First-principles data

Crystal & System & Functional & Remark & Result \\
\hline
Mg at the fcc Cu Σ27(115)[1-10] symmetric tilt grain boundary & one impurity atom per 1.00 nm² & r2SCAN & not checked against measurements & ΔE$_{seg}$,FS from substitutional bulk Cu, minimum-energy site on either fracture surface, negative if bound -0.83 eV \\
cassiterite (SnO$_{2}$) & cadmium replacing tin, charge -1, spin 1/2, about C2h symmetry, nucleus: Sn with 6 O at 1.99 to 2.08 Å, 2.04 Å from the atom with the most spin, mean of 2 alike & r2SCAN on HSE06 geometries & - & atomic spin population (Voronoi partitioning) -0.002 electrons \\